DFT results

PET-OMat-S (machine-learned potential) run on Pd4Fe2Se3S (Cm) finished: K0 = 114 GPa
PBEsol run on Al8Mo2Nb (C2/m) finished: K0 = 143 GPa
MACE-MPA-0 (machine-learned potential) run on alpha-lead dioxide finished: K0 = 100 GPa; vs measured: bulk modulus = 141 GPa (II)
PET-MAD-S 1.6 (machine-learned potential) run on InTlAg2S4 (I-4) finished: K0 = 53 GPa
SevenNet-l3i5 (machine-learned potential) run on GaCu2La2 (P4/mbm) finished: K0 = 51 GPa
r2SCAN run on zinc selenide (Cmc21) finished: K0 = 65 GPa; vs measured: ZnSe (zincblende, F-43m): bulk modulus = 64.7 GPa (low-temperature limit)
PBEsol run on AuNi2MgN (P4/mmm) finished: K0 = 171 GPa
PBEsol run on Y2RhZn6 (P-3m1) finished: K0 = 97 GPa
PET-OMAD-S (machine-learned potential) run on ZrHf4C2N3 (C2/m) finished: K0 = 242 GPa
PBEsol run on La3GeS2 (P-3m1) finished: K0 = 73 GPa
PET-OMat-S (machine-learned potential) run on PdCo3Fe2 (P3m1) finished: K0 = 106 GPa
r2SCAN run on PtLaCaSi (Pm) finished: K0 = 68 GPa